DFT results

When Pd4 Sb4 Zr3 [#121] is calculated with PBEsol, the elastic stiffness constant C13 is 89.10 GPa, the elastic stiffness constant C33 is 164.0 GPa, the elastic stiffness constant C44 is 50.92 GPa, the Poisson's ratio (Hill) is 0.323, the longitudinal wave velocity of the polycrystalline aggregate is 4.695 km s⁻¹ and the polycrystalline shear wave velocity is 2.402 km s⁻¹. We ran HSE06+D3(BJ) on In1 O3 Sn1 [#162] and found that its elastic stiffness constant C13 is 66.64 GPa, its elastic stiffness constant C33 is 133.7 GPa, its elastic stiffness constant C44 is 16.73 GPa, its Poisson's ratio (Hill) is 0.359, its longitudinal wave velocity of the polycrystalline aggregate is 5.055 km s⁻¹ and its polycrystalline shear wave velocity is 2.373 km s⁻¹. We ran PBEsol on Ca1 La1 Se2 [#123] and found that its elastic stiffness constant C13 is 17.69 GPa, its elastic stiffness constant C33 is 155.2 GPa, its elastic stiffness constant C44 is 22.34 GPa, its polarization-averaged intraband plasma energy is 4.234 eV, its ħω_p,ab is 4.316 eV and its c-axis unscreened plasma energy is 4.067 eV. We ran PBEsol on ordered Mg0.8Zn0.2Se [#119] and found that its elastic stiffness constant C13 is 44.27 GPa, its elastic stiffness constant C33 is 66.04 GPa, its elastic stiffness constant C44 is 23.53 GPa, its Poisson's ratio (Hill) is 0.350, its longitudinal wave velocity of the polycrystalline aggregate is 4.492 km s⁻¹ and its polycrystalline shear wave velocity is 2.155 km s⁻¹. When Al3As2Sb [I-4m2] is calculated with PBEsol, the elastic stiffness constant C13 is 49.15 GPa, the elastic stiffness constant C33 is 95.06 GPa, the elastic stiffness constant C44 is 44.62 GPa, the Poisson's ratio (Hill) is 0.272, the theoretical Vickers hardness (Hv, empirical model) is 5.277 GPa and the longitudinal wave velocity of the polycrystalline aggregate is 5.341 km s⁻¹. When MoAu3 [R-3m] is calculated with PBEsol, the elastic stiffness constant C13 is 147.8 GPa, the elastic stiffness constant C33 is 281.8 GPa, the elastic stiffness constant C44 is 40.03 GPa, the Poisson's ratio (Hill) is 0.429, the longitudinal wave velocity of the polycrystalline aggregate is 3.714 km s⁻¹ and the polycrystalline shear wave velocity is 1.311 km s⁻¹. When C4 Ge1 Si4 Sn1 [#82] is calculated with vdW-DF2, the elastic stiffness constant C13 is 72.80 GPa, the elastic stiffness constant C33 is 247.8 GPa, the elastic stiffness constant C44 is 144.5 GPa, the Poisson's ratio (Hill) is 0.153, the theoretical Vickers hardness (Hv, empirical model) is 17.71 GPa and the longitudinal wave velocity of the polycrystalline aggregate is 8.294 km s⁻¹. When Be2 Hg1 S4 Zn1 [#160] is calculated with PBEsol, the elastic stiffness constant C13 is 50.33 GPa, the elastic stiffness constant C33 is 179.1 GPa, the elastic stiffness constant C44 is 33.36 GPa, the Poisson's ratio (Hill) is 0.300, the longitudinal wave velocity of the polycrystalline aggregate is 5.134 km s⁻¹ and the polycrystalline shear wave velocity is 2.745 km s⁻¹. We ran PBEsol on Ag1 Pd1 Sc1 [#107] and found that its elastic stiffness constant C13 is 93.82 GPa, its elastic stiffness constant C33 is 179.4 GPa, its elastic stiffness constant C44 is 54.91 GPa, its polarization-averaged intraband plasma energy is 4.576 eV, its ħω_p,ab is 4.541 eV and its c-axis unscreened plasma energy is 4.646 eV. We ran PBEsol on BaVSbO6 [P312] and found that its elastic stiffness constant C13 is 51.07 GPa, its elastic stiffness constant C33 is 102.2 GPa, its elastic stiffness constant C44 is 32.43 GPa, its Poisson's ratio (Hill) is 0.332, its longitudinal wave velocity of the polycrystalline aggregate is 5.278 km s⁻¹ and its polycrystalline shear wave velocity is 2.644 km s⁻¹. We ran PBEsol on Ba1 H1 N1 [#107] and found that its elastic stiffness constant C13 is 28.07 GPa, its elastic stiffness constant C33 is 102.1 GPa, its elastic stiffness constant C44 is 8.31 GPa, its Poisson's ratio (Hill) is 0.332, its longitudinal wave velocity of the polycrystalline aggregate is 3.941 km s⁻¹ and its polycrystalline shear wave velocity is 1.974 km s⁻¹. We ran PBEsol on Au2 Sb1 Sn1 [#160] and found that its elastic stiffness constant C13 is 82.18 GPa, its elastic stiffness constant C33 is 112.1 GPa, its elastic stiffness constant C44 is 24.05 GPa, its polarization-averaged intraband plasma energy is 7.247 eV, its ħω_p,ab is 6.934 eV and its c-axis unscreened plasma energy is 7.837 eV. When Hg2 Mg1 Se5 Zn2 [#119] is calculated with PBEsol, the elastic stiffness constant C13 is 48.07 GPa, the elastic stiffness constant C33 is 69.88 GPa, the elastic stiffness constant C44 is 24.83 GPa, the Poisson's ratio (Hill) is 0.351, the longitudinal wave velocity of the polycrystalline aggregate is 3.600 km s⁻¹ and the polycrystalline shear wave velocity is 1.725 km s⁻¹. We ran PBEsol on Ag2ZnGeS4 [I-42m] and found that its elastic stiffness constant C13 is 62.78 GPa, its elastic stiffness constant C33 is 101.9 GPa, its elastic stiffness constant C44 is 29.25 GPa, its Poisson's ratio (Hill) is 0.359, its longitudinal wave velocity of the polycrystalline aggregate is 4.549 km s⁻¹ and its polycrystalline shear wave velocity is 2.133 km s⁻¹. We ran HISS on Cd1 Mg2 Se5 Zn2 [#119] and found that its elastic stiffness constant C13 is 48.60 GPa, its elastic stiffness constant C33 is 77.57 GPa, its elastic stiffness constant C44 is 29.36 GPa, its Poisson's ratio (Hill) is 0.331, its longitudinal wave velocity of the polycrystalline aggregate is 4.383 km s⁻¹ and its polycrystalline shear wave velocity is 2.204 km s⁻¹. When Cu2 Ir1 Pt1 [#99] is calculated with PBEsol, the elastic stiffness constant C13 is 202.8 GPa, the elastic stiffness constant C33 is 249.3 GPa, the elastic stiffness constant C44 is 131.2 GPa, the polarization-averaged intraband plasma energy is 5.512 eV, the ħω_p,ab is 5.942 eV and the c-axis unscreened plasma energy is 4.532 eV.